First-principles data

Crystal  Symmetry  Case  Functional  Result
Na₆PbO₅(100) surface  I4mm  11.7 Å thick film  HSE06  ionization energy 4.1 eV
IrTe₂ (iridium ditelluride)  C2/m  substitutional aluminum on the iridium site, biaxial ε∥ = +0.75% on (112̄0), 25% Al  PBE+D3(BJ)  cell parameter a 6.874 Å; unit-cell edge length b 3.975 Å; lattice parameter c 5.330 Å; average distance from the dopant site to its 6 nearest neighbors 2.760 Å; ΔV_atom/V_atom 1.592 %